LAK on r2SCAN geometries run on a-InGaZnO4, O atom (neighbours Ga at 1.86 Å (which has 4 O), Zn at 1.99 Å (4 O), Zn at 2.03 Å (4 O), In at 2.34 Å (6 O); 2.31 Å from the defect) at interstitial H (charge 0; as H on metal; nearest metals Zn at 1.7 Å, In at 1.9 Å, Ga at 2.8 Å, Zn at 2.8 Å and In at 2.9 Å) (remark: a learned potential made the glass; the structure isn't a minimum in HSE06; this form is never the stable one in HSE06) finished: isotropic ¹⁷O hyperfine coupling = -39.3 MHz, principal ¹⁷O hyperfine value (smallest in size) = -16.0 MHz, principal ¹⁷O hyperfine value (middle in size) = -16.1 MHz, principal ¹⁷O hyperfine value (largest in size) = -85.8 MHz
LAK on r2SCAN geometries run on amorphous In-Ga-Zn oxide (In:Ga:Zn = 2:1:3), O atom (neighbours Zn at 1.99 Å (which has 4 O), Zn at 2.01 Å (4 O), In at 2.13 Å (6 O), In at 2.24 Å (5 O); 3.48 Å from the defect) at an O vacancy holding one H (charge 0; as H on metal; the missing O was bonded to 2 In, 1 Ga and 1 Zn; nearest metals In at 1.7 Å, In at 1.8 Å, Ga at 2.5 Å, Zn at 2.6 Å and Zn at 3.2 Å) (remark: not checked against measurements; a learned potential made the glass; this form is never the stable one in HSE06) finished: isotropic ¹⁷O hyperfine coupling = -28.8 MHz, principal ¹⁷O hyperfine value (smallest in size) = -19.6 MHz, principal ¹⁷O hyperfine value (middle in size) = -19.8 MHz, principal ¹⁷O hyperfine value (largest in size) = -46.9 MHz
DFT (r2SCAN) run on amorphous In-Ga-Zn oxide (In:Ga:Zn = 1:1:2), O atom (neighbours Ga at 1.87 Å (which has 4 O), Zn at 1.91 Å (4 O), Ga at 2.01 Å (5 O); 3.15 Å from the defect) at an O vacancy (charge +1; the missing O was bonded to 1 In and 2 Zn; nearest metals Zn at 1.7 Å, Zn at 2.2 Å, In at 2.2 Å, Zn at 2.8 Å and In at 3.2 Å) (remark: not checked against measurements; a learned potential made the glass; it may ionize in a larger cell; this form is never the stable one in HSE06) finished: isotropic ¹⁷O hyperfine coupling = -30.2 MHz, principal ¹⁷O hyperfine value (smallest in size) = -25.6 MHz, principal ¹⁷O hyperfine value (middle in size) = -25.7 MHz, principal ¹⁷O hyperfine value (largest in size) = -39.1 MHz
LAK on r2SCAN geometries run on In-Ga-Zn oxide (amorphous, 3:2:1 metal atomic ratio), O atom (neighbours Ga at 1.83 Å (which has 3 O), Ga at 2.10 Å (6 O), In at 2.17 Å (4 O), In at 2.36 Å (6 O); 3.2 Å from the defect) at an O vacancy (charge +1; the missing O was bonded to 1 In, 2 Ga and 1 Zn; nearest metals In at 2.0 Å, Ga at 2.0 Å, Zn at 2.5 Å, Ga at 2.5 Å and Ga at 3.5 Å) (remark: not checked against measurements; a learned potential made the glass; this form is never the stable one in HSE06) finished: isotropic ¹⁷O hyperfine coupling = -34.9 MHz, principal ¹⁷O hyperfine value (smallest in size) = -22.1 MHz, principal ¹⁷O hyperfine value (middle in size) = -22.5 MHz, principal ¹⁷O hyperfine value (largest in size) = -60.2 MHz
DFT (r2SCAN) run on In-Ga-Zn oxide (amorphous, 2:1:1 metal atomic ratio), O atom (neighbours Zn at 1.86 Å (which has 3 O), In at 2.21 Å (6 O), In at 2.22 Å (5 O), In at 2.29 Å (5 O); 2.74 Å from the defect) at an O vacancy (charge +1; the missing O was bonded to 3 In and 1 Zn; nearest metals In at 2.0 Å, Zn at 2.1 Å, In at 2.3 Å, In at 2.3 Å and In at 3.7 Å) (remark: not checked against measurements; a learned potential made the glass; it may ionize in a larger cell; this form is never the stable one in HSE06) finished: isotropic ¹⁷O hyperfine coupling = -77.0 MHz, principal ¹⁷O hyperfine value (smallest in size) = -68.0 MHz, principal ¹⁷O hyperfine value (middle in size) = -68.0 MHz, principal ¹⁷O hyperfine value (largest in size) = -96.0 MHz
DFT (r2SCAN) run on amorphous In-Ga-Zn oxide (In:Ga:Zn = 1:3:6), O atom (neighbours Ga at 1.86 Å (which has 4 O), Ga at 1.93 Å (3 O), Zn at 1.93 Å (4 O); 2.73 Å from the defect) at an O vacancy (charge +1; the missing O was bonded to 2 Ga and 1 Zn; nearest metals Ga at 1.7 Å, Zn at 2.6 Å, Zn at 3.1 Å, Ga at 3.2 Å and Zn at 3.5 Å) (remark: not checked against measurements; a learned potential made the glass; this form is never the stable one in HSE06) finished: isotropic ¹⁷O hyperfine coupling = -82.0 MHz, principal ¹⁷O hyperfine value (smallest in size) = -74.0 MHz, principal ¹⁷O hyperfine value (middle in size) = -74.0 MHz, principal ¹⁷O hyperfine value (largest in size) = -98.0 MHz
HSE06 on r2SCAN geometries run on amorphous In-Ga oxide (In:Ga = 1:5), O atom (neighbours Ga at 1.89 Å (which has 3 O), Ga at 2.03 Å (5 O), In at 2.29 Å (6 O); 2.49 Å from the defect) at an O vacancy (charge +1; the missing O was bonded to 3 Ga; nearest metals Ga at 1.6 Å, Ga at 1.8 Å, Ga at 2.1 Å, Ga at 3.2 Å and Ga at 3.9 Å) (remark: not checked against measurements; a learned potential made the glass; this form is never the stable one in HSE06) finished: isotropic ¹⁷O hyperfine coupling = -45.7 MHz, principal ¹⁷O hyperfine value (smallest in size) = -31.3 MHz, principal ¹⁷O hyperfine value (middle in size) = -31.8 MHz, principal ¹⁷O hyperfine value (largest in size) = -74.0 MHz
HSE06 on r2SCAN geometries run on a-Ga2O3, O atom (neighbours Ga at 1.78 Å (which has 4 O), Ga at 1.89 Å (4 O), Ga at 1.91 Å (4 O); 2.06 Å from the defect) at an O vacancy (charge +1; the missing O was bonded to 3 Ga; nearest metals Ga at 1.7 Å, Ga at 1.7 Å, Ga at 2.5 Å, Ga at 3.1 Å and Ga at 3.1 Å) (remark: not checked against measurements; a learned potential made the glass; this form is never the stable one in HSE06) finished: isotropic ¹⁷O hyperfine coupling = -63.6 MHz, principal ¹⁷O hyperfine value (smallest in size) = -53.9 MHz, principal ¹⁷O hyperfine value (middle in size) = -54.2 MHz, principal ¹⁷O hyperfine value (largest in size) = -82.6 MHz
LAK on r2SCAN geometries run on non-crystalline In-Ga oxide of metal composition In:Ga = 1:2, O atom (neighbours Ga at 1.89 Å (which has 4 O), Ga at 2.01 Å (5 O), In at 2.16 Å (5 O), In at 2.37 Å (3 O); 4.93 Å from the defect) at an O vacancy holding one H (charge 0; as H on metal; the missing O was bonded to 2 In and 1 Ga; nearest metals Ga at 1.6 Å, In at 2.2 Å, In at 2.7 Å, Ga at 3.1 Å and Ga at 3.4 Å) (remark: not checked against measurements; a learned potential made the glass; this form is never the stable one in HSE06) finished: isotropic ¹⁷O hyperfine coupling = -77.0 MHz, principal ¹⁷O hyperfine value (smallest in size) = -67.0 MHz, principal ¹⁷O hyperfine value (middle in size) = -67.0 MHz, principal ¹⁷O hyperfine value (largest in size) = -98.0 MHz
DFT (r2SCAN) run on amorphous In-Ga-Zn oxide (In:Ga:Zn = 2:3:1), O atom (neighbours Ga at 1.86 Å (which has 4 O), Zn at 1.93 Å (4 O), In at 2.11 Å (4 O); 2.98 Å from the defect) at an O vacancy (charge +1; the missing O was bonded to 1 In and 2 Ga; nearest metals Ga at 1.8 Å, In at 1.9 Å, Ga at 2.8 Å, Ga at 3.2 Å and Ga at 3.6 Å) (remark: not checked against measurements; a learned potential made the glass; this form is never the stable one in HSE06) finished: isotropic ¹⁷O hyperfine coupling = -47.2 MHz, principal ¹⁷O hyperfine value (smallest in size) = -34.9 MHz, principal ¹⁷O hyperfine value (middle in size) = -35.4 MHz, principal ¹⁷O hyperfine value (largest in size) = -71.4 MHz
LAK on r2SCAN geometries run on amorphous Ga-Zn oxide (Ga:Zn = 5:1), O atom (neighbours Ga at 1.83 Å (which has 4 O), Ga at 1.87 Å (4 O), Zn at 2.01 Å (4 O); H at 2.13 Å; 2.13 Å from the defect) at interstitial H (charge 0; as H on metal; nearest metals Zn at 1.9 Å, Ga at 1.9 Å, Ga at 2.2 Å, Ga at 2.9 Å and Zn at 2.9 Å) (remark: a learned potential made the glass; this form is never the stable one in HSE06) finished: isotropic ¹⁷O hyperfine coupling = -49.4 MHz, principal ¹⁷O hyperfine value (smallest in size) = -29.3 MHz, principal ¹⁷O hyperfine value (middle in size) = -29.5 MHz, principal ¹⁷O hyperfine value (largest in size) = -89.4 MHz
HSE06 on r2SCAN geometries run on In-Ga-Zn oxide (amorphous, 1:4:1 metal atomic ratio), O atom (neighbours Ga at 1.87 Å (which has 3 O), Ga at 1.89 Å (4 O), In at 2.21 Å (5 O); 2.8 Å from the defect) at an O vacancy (charge +1; the missing O was bonded to 3 Ga; nearest metals Ga at 1.7 Å, Ga at 2.1 Å, Ga at 2.4 Å, Ga at 3.4 Å and In at 3.6 Å) (remark: not checked against measurements; a learned potential made the glass; this form is never the stable one in HSE06) finished: isotropic ¹⁷O hyperfine coupling = -41.8 MHz, principal ¹⁷O hyperfine value (smallest in size) = -35.2 MHz, principal ¹⁷O hyperfine value (middle in size) = -35.4 MHz, principal ¹⁷O hyperfine value (largest in size) = -54.9 MHz
HSE06 on r2SCAN geometries run on non-crystalline In-Zn oxide of metal composition In:Zn = 1:1, O atom (neighbours Zn at 1.89 Å (which has 3 O), Zn at 1.98 Å (4 O), In at 2.11 Å (6 O); 3.25 Å from the defect) at an O vacancy (charge +1; the missing O was bonded to 1 In and 3 Zn; nearest metals In at 1.7 Å, Zn at 2.2 Å, Zn at 2.4 Å, Zn at 2.9 Å and Zn at 3.3 Å) (remark: not checked against measurements; a learned potential made the glass; it may ionize in a larger cell; this form is never the stable one in HSE06) finished: isotropic ¹⁷O hyperfine coupling = -40.1 MHz, principal ¹⁷O hyperfine value (smallest in size) = -29.7 MHz, principal ¹⁷O hyperfine value (middle in size) = -29.9 MHz, principal ¹⁷O hyperfine value (largest in size) = -60.7 MHz
DFT (r2SCAN) run on amorphous In-Ga-Zn oxide (In:Ga:Zn = 1:3:2), O atom (neighbours Ga at 1.81 Å (which has 4 O), Ga at 1.82 Å (3 O); 3.04 Å from the defect) at an O vacancy holding one H (charge 0; as H on metal; the missing O was bonded to 1 Ga and 3 Zn; nearest metals Zn at 1.4 Å, Ga at 1.8 Å, Ga at 3.2 Å, Zn at 3.4 Å and Ga at 3.6 Å) (remark: not checked against measurements; a learned potential made the glass; this form is never the stable one in HSE06) finished: isotropic ¹⁷O hyperfine coupling = -13.0 MHz, principal ¹⁷O hyperfine value (smallest in size) = -2.6 MHz, principal ¹⁷O hyperfine value (middle in size) = -2.9 MHz, principal ¹⁷O hyperfine value (largest in size) = -33.5 MHz
DFT (r2SCAN) run on non-crystalline Ga-Zn oxide of metal composition Ga:Zn = 1:2, O atom (neighbours Ga at 1.86 Å (which has 3 O), Zn at 1.92 Å (4 O), Zn at 2.01 Å (5 O), Zn at 2.07 Å (4 O); 2.94 Å from the defect) at an O vacancy (charge +1; the missing O was bonded to 1 Ga and 2 Zn; nearest metals Ga at 1.9 Å, Zn at 2.2 Å, Zn at 2.3 Å, Zn at 3.3 Å and Zn at 3.4 Å) (remark: not checked against measurements; a learned potential made the glass; this form is never the stable one in HSE06) finished: isotropic ¹⁷O hyperfine coupling = -53.4 MHz, principal ¹⁷O hyperfine value (smallest in size) = -44.6 MHz, principal ¹⁷O hyperfine value (middle in size) = -44.7 MHz, principal ¹⁷O hyperfine value (largest in size) = -71.0 MHz
DFT (r2SCAN) run on In-Ga-Zn oxide (amorphous, 5:1:6 metal atomic ratio), O atom (neighbours Zn at 2.12 Å (which has 5 O), In at 2.13 Å (4 O), In at 2.15 Å (4 O); 2.11 Å from the defect) at an O vacancy (charge +1; the missing O was bonded to 2 In and 2 Zn; nearest metals Zn at 2.0 Å, In at 2.0 Å, In at 2.1 Å, Zn at 2.2 Å and Zn at 3.1 Å) (remark: not checked against measurements; a learned potential made the glass; it may ionize in a larger cell; this form is never the stable one in HSE06) finished: isotropic ¹⁷O hyperfine coupling = -52.5 MHz, principal ¹⁷O hyperfine value (smallest in size) = -39.1 MHz, principal ¹⁷O hyperfine value (middle in size) = -39.8 MHz, principal ¹⁷O hyperfine value (largest in size) = -78.5 MHz
DFT (r2SCAN) run on amorphous Ga-Zn oxide (Ga:Zn = 1:1), O atom (neighbours Ga at 1.89 Å (which has 3 O), Zn at 1.99 Å (4 O), Zn at 1.99 Å (4 O), Zn at 2.11 Å (4 O); 3.16 Å from the defect) at an O vacancy holding one H (charge 0; as H on metal; the missing O was bonded to 2 Ga and 1 Zn; nearest metals Ga at 1.9 Å, Ga at 1.9 Å, Zn at 2.0 Å, Ga at 3.6 Å and Ga at 3.6 Å) (remark: not checked against measurements; a learned potential made the glass; it may ionize in a larger cell; this form is never the stable one in HSE06) finished: isotropic ¹⁷O hyperfine coupling = -81.0 MHz, principal ¹⁷O hyperfine value (smallest in size) = -72.7 MHz, principal ¹⁷O hyperfine value (middle in size) = -72.9 MHz, principal ¹⁷O hyperfine value (largest in size) = -97.5 MHz
LAK on r2SCAN geometries run on In-Ga-Zn oxide (amorphous, 1:2:1 metal atomic ratio), O atom (neighbours Ga at 1.88 Å (which has 4 O), Zn at 1.91 Å (3 O), Zn at 1.99 Å (5 O); 3.06 Å from the defect) at an O vacancy (charge +1; the missing O was bonded to 1 In, 1 Ga and 1 Zn; nearest metals In at 1.9 Å, Zn at 2.0 Å, Ga at 2.6 Å, Ga at 3.7 Å and Ga at 3.9 Å) (remark: not checked against measurements; a learned potential made the glass; this form is never the stable one in HSE06) finished: isotropic ¹⁷O hyperfine coupling = -71.0 MHz, principal ¹⁷O hyperfine value (smallest in size) = -52.0 MHz, principal ¹⁷O hyperfine value (middle in size) = -52.0 MHz, principal ¹⁷O hyperfine value (largest in size) = -109 MHz
HSE06 on r2SCAN geometries run on amorphous In-Ga-Zn oxide (In:Ga:Zn = 2:1:2), O atom (neighbours Ga at 1.90 Å (which has 3 O), In at 2.19 Å (6 O), In at 2.20 Å (6 O), Zn at 2.42 Å (6 O); 3.03 Å from the defect) at an O vacancy (charge +1; the missing O was bonded to 3 In and 1 Ga; nearest metals Ga at 1.8 Å, In at 2.4 Å, In at 2.4 Å, In at 2.5 Å and Ga at 3.6 Å) (remark: not checked against measurements; a learned potential made the glass; this form is never the stable one in HSE06) finished: isotropic ¹⁷O hyperfine coupling = -34.5 MHz, principal ¹⁷O hyperfine value (smallest in size) = -24.8 MHz, principal ¹⁷O hyperfine value (middle in size) = -25.1 MHz, principal ¹⁷O hyperfine value (largest in size) = -53.7 MHz